DFT results

Task: estimate the DFT (r2SCAN) result for Ca2AcCu2Si2(100) surface in #12.
Answer: surface formation energy 0.54 J/m2

Q: What does VASP (PBEsol) give for zinc-doped GaSb with a dopant concentration of 10^19.7 cm⁻³, annealed at 375 °C after growth at 700 °C, an anion share of 0.5 and a hydrogen partial pressure of 10^−2.5 bar (remark: in holes, at the solubility limit)?
A: The log10 of the maximum achievable doping in cm⁻³ is 20.69.